We ran scalar-relativistic LDA on an isolated system of one neutral nickel atom and one neutral osmium atom (lowest state identified, atoms colliding head-on, vs. initial relative kinetic energy) (remark: not checked against measurements) and found that its apsis of the collision at 300 eV is 0.855 Å, its apsis of the collision at 1000 eV is 0.648 Å and its apsis of the collision at 3000 eV is 0.4749 Å.
When the formation of SiH2N(C(CH3)(NCH(CH3)2))(CH(CH3)2)* and H* from SiH3N(C(CH3)(NCH(CH3)2))(CH(CH3)2)* on the CoSi2(111) surface terminated by Si atoms is calculated with optB88-vdW//rev-vdW-DF2 (remark: the same calculation in rev-vdW-DF2 missed its lab check), the activation energy (Ea) relative to the adsorbed reactant state is 0.59 eV and the energy of the activated complex relative to the reactant in the gas phase is -0.51 eV.
We ran r²SCAN on a Ga atom (bonded to 4 O; 3.76 Å from the defect) at interstitial H (charge +1; as a hydroxyl; nearest metals Ga at 2.4 Å, In at 2.7 Å, In at 2.7 Å, Ga at 3.0 Å and Zn at 3.3 Å) in amorphous multicomponent oxide with In, Ga and Zn cations in a mole ratio of 1:3:2 (remark: such values missed their lab check; a learned potential made the glass) and found that its ⁷¹Ga quadrupolar coupling constant C_Q is -11.3 MHz and its EFG asymmetry parameter η is 0.20.
When Sb on Si's site next to interstitial Si in diamond cubic Si [Fd-3m] (charge 0, spin 1/2, about Cs symmetry, nucleus: Si with 3 Si at 2.30 to 2.34 Å and 1 Sb at 2.45 Å, part of the defect, 2.45 Å from the atom with the most spin) is calculated with r2SCAN on HSE06 geometries, the atomic spin population (Voronoi partitioning) is 0.005 electrons.
When *CH3CO → *CH3C + *O over Rh(111) is calculated with r2SCAN+rVV10//rev-vdW-DF2 (remark: the same calculation in rev-vdW-DF2 missed its lab check; the slab's lower magnetic state isn't used), the activation energy (Ea) relative to the adsorbed reactant state is 1.33 eV.
We ran LAK on r2SCAN geometries on a Zn atom (neighbours O at 1.91, 1.94 and 1.97 Å; nearest metal Ga at 2.91 Å; 1.96 Å from the defect) at an O vacancy (charge +1; the missing O was bonded to 2 Ga and 1 Zn; nearest metals Ga at 1.8 Å, Zn at 2.0 Å, Ga at 2.7 Å, Ga at 3.5 Å and Ga at 3.6 Å) in amorphous ternary oxide containing gallium and zinc in a mole ratio of 1 to 1 (remark: a learned potential made the glass; this form is never the stable one in HSE06) and found that its spin-up minus spin-down s-electron count in the atomic PAW sphere is 0.010 electrons, its atomic p spin population (PAW sphere) is 0.018 electrons and its local d spin magnetization in the PAW sphere is 0.012 electrons.
When hexagonal YMgZn [P-62m, No. 189] (r2SCAN-relaxed structure) is calculated with GGA-PBEsol, the Fermi velocity averaged over the Fermi surface is 3.53 ×10⁵ m/s.
We ran detailed balance with unit sticking on r2SCAN+rVV10//rev-vdW-DF2 on surface-bound Mo(C6H6)2 on silicon-terminated Mo3Si(110) (remark: the same calculation in rev-vdW-DF2 missed its lab check on binding energies) and found that its base-10 logarithm of the desorption rate constant in s⁻¹ at 200 °C is 5.3, its base-10 logarithm of the desorption rate constant in s⁻¹ at 300 °C is 7.1 and its base-10 logarithm of the desorption rate constant in s⁻¹ at 400 °C is 8.4.
We ran GGA-PBEsol on anatase-type TiO2 with Ti-site co-doping by 1 La and 1 V per 8 formula units (lowest in energy of the arrangements tried, cell shape and volume relaxed, space group P1) (remark: not checked against measurements; functionals give different space groups) and found that its ω_min of the optical phonons at Γ (24-atom cell, nonanalytic term excluded) is 29 1/cm and its highest zone-centre optical phonon frequency in the 24-atom cell without LO-TO splitting is 871 1/cm.
We ran r2SCAN+rVV10 on the reaction Si-CH3 + H2O → Si-OH + CH4 of one molecule with one Si-CH3 bond in organosilicate glass (SiCOH) with one methyl group to three Si (modelled as Si30C10O55H30) (at one 1.83 Å bond picked for a low product, with the attacked Si bonded to 3 O and 1 C, and the leaving C to 3 H and 1 Si at angles of 109°, 112° and 113° to the bond, in the product) (remark: the glass is a bond-switching model) and found that its distance between the attacked Si and the O of the molecule is 1.61 Å.
We ran LAK on r2SCAN geometries on an In atom (neighbours O at 2.11, 2.14 and 2.37 Å; nearest metal In at 3.15 Å; 2.69 Å from the defect) with the most spin in its sphere at an O vacancy holding one H (charge 0; as H on metal; the missing O was bonded to 2 In and 1 Ga; nearest metals Ga at 1.6 Å, In at 2.2 Å, In at 2.7 Å, Ga at 3.1 Å and Ga at 3.4 Å) in amorphous ternary oxide containing indium and gallium in a mole ratio of 1 to 2 (remark: a learned potential made the glass; this form is never the stable one in HSE06) and found that its spin-up minus spin-down s-electron count in the atomic PAW sphere is 0.281 electrons, its atomic p spin population (PAW sphere) is 0.055 electrons and its local d spin magnetization in the PAW sphere is -0.010 electrons.
When the reaction SiH3Me → SiH2Me* + H* (SiH3Me = methylsilane) on OH-terminated amorphous Al2O3 (7.2 OH nm⁻²) (slab cell with a surface area of 1.11 nm²) is calculated with r2SCAN+rVV10 (remark: this method missed its lab check on barriers; one patch of a glass that a learned potential made; the slab has a lower form), the ETS − E(separated reactants) is 0.46 eV.